Calculations on a surface Zn atom (bonded to 3 O, and to Cl of the adsorbate; 0.1 Å above the adsorbate-free surface's top heavy atom) beside reacted SiMe3Cl (split into C3H9Si (on O) and Cl (on Zn)) on clean wz-ZnO(101̄0) surface (θ = 0.75 nm⁻²) with r2SCAN ΔSCF on r2SCAN+rVV10 geometries (remark: its lab check passed, but had no case like this; other products may be lower) yield a Zn 2p3/2 binding energy shift relative to the substrate peak of 1.03 eV, an initial-state term of ΔEB(Zn 2p3/2) relative to the substrate line of 0.88 eV and a core-hole screening contribution to the Zn 2p3/2 BE shift relative to the substrate signal of 0.15 eV.